DFT results

C7H8Cl2O4 in C2, at 4 GPa
functional: r2SCAN+D3(BJ)
remark: doubtful
electron effective mass: 4.10 m_e

HfO3 in Cmcm, +1% biaxial strain parallel to (010), zero out-of-plane strain
functional: MS0
electron effective mass: 0.96 m_e

As3Rh4SbZr4 in P-43m, uniaxial ε_[001] = -2.25%, ε_⊥ = 0
functional: GGA-PBEsol
remark: doubtful
electron effective mass: 0.32 m_e

lithium niobate-type MgO3Ti
functional: HSE
electron effective mass: 1.70 m_e

PtSSe3Sn in Pm
functional: r2SCAN+D3(BJ)
remark: doubtful
electron effective mass: 0.38 m_e

Ba6HfO14Zr3 in Amm2
functional: GGA-PBEsol
electron effective mass: 0.52 m_e

I4Rb2S in I4/mmm
functional: rSCAN
electron effective mass: 0.54 m_e

rhombohedral perovskite KNbO3
functional: LDA
electron effective mass: 0.51 m_e

Zr2N2O in I4/mmm, +3% biaxial strain in the (100) plane
functional: HSE
remark: doubtful
electron effective mass: 0.40 m_e

AsAu2GaSe4 in I-4
functional: HSE
electron effective mass: 0.30 m_e

ordered Ga0.875Al0.125N in Cm, pressure: 8 GPa
functional: GGA-PBEsol
electron effective mass: 0.21 m_e

AlKTe2 in P42/m, (001) plane strained biaxially by -3%
functional: r²SCAN
electron effective mass: 0.69 m_e

Sc5Ga3N8 in C222
functional: GGA-PBEsol
remark: doubtful
electron effective mass: 0.38 m_e

CuIn2NaSe2Te2 in C2
functional: PBEsol+D3(BJ)
remark: doubtful: the gap is so narrow that the bands may be inverted
electron effective mass: 0.05 m_e

α-O5V2 in Pmmn, under +1.5% shear between [001] and [010]
functional: r²SCAN
electron effective mass: 2.75 m_e

CdHgMg4S6 in P2/m
functional: r²SCAN
electron effective mass: 0.30 m_e

Sn2ZrO4 in P42/mbc
functional: r2SCAN+D3(BJ)-ATM
electron effective mass: 0.46 m_e

In5BiSe9 in Cm
functional: rev-vdW-DF2
electron effective mass: 0.33 m_e

BiGeSbTe4, nanosheet, +1.2% equibiaxial in-plane strain
functional: GGA-PBEsol
remark: doubtful: the gap is so narrow that the bands may be inverted
electron effective mass: 0.09 m_e

AgBaPTe4 in I-4
functional: MGGAC
electron effective mass: 1.44 m_e

K3CeAs2S8 in P21/c
functional: MVS
remark: doubtful
electron effective mass: 1.57 m_e

BiO4Y in I41/amd
functional: LDA+U
electron effective mass: 0.19 m_e

HfO6ScTa in P-31c
functional: HLE17
remark: doubtful
electron effective mass: 1.70 m_e

PbH3Br in Cmc21, at 2.5 GPa
functional: r2SCAN-L
electron effective mass: 0.33 m_e

SiBiSe3 in R-3
functional: optPBE-vdW
electron effective mass: 0.16 m_e

scheelite-type CaMoO4, under +4.5% shear between [110] and [001]
functional: WC
electron effective mass: 2.82 m_e

C5FeSe5 in C2/c
functional: r2SCAN+rVV10
electron effective mass: 3.17 m_e

CaGa2Se2Te2 in Cccm, (001) plane strained biaxially by +1.2%
functional: HSE
electron effective mass: 0.34 m_e

Ag8Ge3S12Si in P1
functional: r²SCAN
electron effective mass: 0.23 m_e

Ag2Bi2Pb2S3Se3 in Pm
functional: rev-vdW-DF2
electron effective mass: 0.27 m_e

Ba2O8Si3 in P21, (001) plane strained biaxially by +0.75%
functional: GGA-PBEsol
electron effective mass: 0.45 m_e

Al2Li2S3Se in P1, P1 chemical order, 58% hetero-pairs
functional: GGA-PBEsol
remark: doubtful: it relaxed to a cell whose proportions differ from the given one's by over 8%
electron effective mass: 0.30 m_e